First-principles data

1. InCuFe2Se4 (I-42m): r2SCAN+rVV10 largest spin moment on one atom 3.335 μB
2. orthorhombic NiZnGeO₄ (Cmcm): r2SCAN meta-GGA (remark: not the ground state) largest spin moment on one atom 1.707 μB
3. trigonal CsMnCrF₆ (P312): vdW-DF-C09 largest spin moment on one atom 4.588 μB
4. triclinic MnBiVO₅ (P-1): r2SCAN+rVV10 largest spin moment on one atom 4.225 μB